InGa2AlO6 (R3) was studied in MACE-MPA-0 (machine-learned potential), where its cell volume per atom equals 10.3 A^3/atom.
CuCrF4 (Cmmm) was studied in SevenNet-l3i5 (machine-learned potential), where its compression modulus equals 53 GPa.